Computed values

crystal  theory  remark  result
tetragonal ZnSnP₂(110)/tetragonal CdZnTe₂(100) [zincblende (110)] interface  r2SCAN+rVV10  -  work of interfacial separation 0.60 J m-2; shortest nearest-neighbour distance across the interface 2.47 Å; dipole-induced potential shift at the interface 0.59 eV
Zn0.75Mg0.25Se0.75Te0.25/InP0.9375Sb0.0625 on InP0.9375Sb0.0625(110)  HSE06 + spin-orbit coupling  this method failed a lab check: barrier for electrons  E_c(second layer) - E_c(first layer) -0.472 eV
Pmmn Cu3Sn(100) on P2/c Lu2WO6(101)  r2SCAN+rVV10  -  shortest nearest-neighbour distance across the interface 2.05 Å; dipole-induced potential shift at the interface 0.25 eV
hexagonal Ru(0001)/cubic BeSe(111)A interface  r2SCAN+rVV10  this method failed a lab check: work of separation  work of interfacial separation 1.66 J m-2
cubic ThN(100)/orthorhombic Sb₂S₃(100) Schottky contact  r2SCAN+rVV10 with HSE06 band edges  this method failed a lab check: a barrier's change between two metals on one substrate  Schottky barrier to the conduction band 0.37 eV; Schottky barrier to the valence band 1.41 eV
chalcopyrite MgGeP₂(100) on a tetragonal ZnSiAs₂(100) substrate, coincidence cell 3  HSE06  not checked against measurements  E_v(film) - E_v(substrate) -0.67 eV; E_c(film) - E_c(substrate) -0.28 eV
hexagonal TaB₂(0001)/cubic ZnSe(110) interface  r2SCAN+rVV10  -  shortest nearest-neighbour distance across the interface 2.51 Å; dipole-induced potential shift at the interface 0.83 eV
cubic YPt₃(100)/tetragonal CaHCl(001) interface  r2SCAN+rVV10  this method failed a lab check: work of separation  work of interfacial separation 0.61 J m-2